r²SCAN run on amorphous InGaZnO4 quenched at 270 K/ps, Zn atom (bonded to 4 O; to 5 O without the defect; 2.47 Å from the defect) at interstitial H (charge -1; as a hydroxyl; nearest metals Zn at 2.5 Å, In at 2.5 Å, In at 2.7 Å, Zn at 2.7 Å and Zn at 2.8 Å) (remark: such values missed their lab check; a learned potential made the glass; the structure isn't a minimum in HSE06; it may ionize in a larger cell; metals trap two of the electrons, and in HSE06 such forms are almost never as stable as charge +1; includes a lasting rearrangement of the glass) finished: nuclear quadrupole coupling constant C_Q of ⁶⁷Zn = -17.0 MHz, asymmetry parameter of the nuclear quadrupole interaction = 0.56
r2SCAN with HSE06 band edges run on alpha-quartz SiO2 (P3221), As on Si's site (remark: a charge may not be stable; the host's gap may be too narrow; this method missed its lab check) finished: (+1/0) donor level above the valence band = 4.24 eV, (+1/0) donor level below the conduction band = 3.56 eV, (0/-1) acceptor level above the valence band = 4.39 eV, (0/-1) acceptor level below the conduction band = 3.40 eV